DFT results

Task: estimate the r²SCAN+U result for Ni2FeSbO6 (R3).
Answer: density ρ 6.16 g/cc and formation energy ΔEcp relative to the most competing phases 23 meV per atom

Task: estimate the PBE result for FeNaF4 (P-3).
Answer: density ρ 3.21 g/cc, formation energy ΔEcp relative to the most competing phases 35 meV per atom and E_coh 4.15 eV atom⁻¹
In the lab, FeNaF4 (NaNbO2F2 type, P21/c) shows a density of 3.28 g/cm³ (single crystal, measured density).

Q: What does r²SCAN+U give for WAgF8 (P6_3mc)?
A: The density ρ is 5.22 g/cc and the formation energy ΔEcp relative to the most competing phases is 69 meV per atom.

Q: What does r²SCANh give for VMnF6 (R-3)?
A: The density ρ is 3.46 g/cc.

Task: estimate the r²SCAN+U result for CrInFeF6 (I-4m2).
Answer: density ρ 4.29 g/cc and formation energy ΔEcp relative to the most competing phases 59 meV per atom

Task: estimate the r²SCAN result for GaNi4Mn2Ge (P4/mmm).
Answer: density ρ 8.44 g/cc, formation energy ΔEcp relative to the most competing phases 0 meV per atom, E_coh 4.32 eV atom⁻¹ and density of states at the Fermi level 0.36 per eV per atom

Q: What does r²SCAN give for CsMo2F7 (P4/mmm)?
A: The density ρ is 4.18 g/cc, the formation energy ΔEcp relative to the most competing phases is 14 meV per atom and the E_coh is 4.52 eV atom⁻¹.

Q: What does r²SCAN give for CsC2N3 (Imm2)?
A: The density ρ is 2.25 g/cc, the formation energy ΔEcp relative to the most competing phases is 152 meV per atom and the E_coh is 5.14 eV atom⁻¹.

Task: estimate the r²SCAN result for Cu2CoLi (P-6m2).
Answer: density ρ 6.88 g/cc, formation energy ΔEcp relative to the most competing phases 134 meV per atom, E_coh 3.42 eV atom⁻¹ and density of states at the Fermi level 0.54 per eV per atom

Q: What does r²SCAN+rVV10 give for Cs2Zn(SeO3)2 (R-3m)?
A: The density ρ is 5.17 g/cc, the formation energy ΔEcp relative to the most competing phases is -1 meV per atom and the E_coh is 3.81 eV atom⁻¹.

Q: What does PBE give for half-Heusler AuLiSb?
A: The density ρ is 8.29 g/cc, the formation energy ΔEcp relative to the most competing phases is -80 meV per atom, the E_coh is 2.92 eV atom⁻¹ and the density of states at the Fermi level is 0.40 per eV per atom.

Q: What does r²SCAN+rVV10 give for HgCuRbS2 (Cccm)?
A: The density ρ is 5.97 g/cc and the E_coh is 2.95 eV atom⁻¹.